formula	symmetry	method	remark	mixing energy relative to Ge₃Si₃N₈ and Zr₃Si₃N₈ in the R-3m structure [meV atom⁻¹]
ZrGe2Si3N8	C2/m	PBE	doubtful: the cell and its end members may not have kept one structure	62.79